DFT results

formula, space group, method, lowest zone-center optical phonon frequency (negative if imaginary) [1/cm]
ScZr2Zn6, P6/mmm, PET-OMat-S (machine-learned potential), 98.30
Br2 Hg1 I2 Pb1, C2/m, HSE06+D3(BJ), 20.24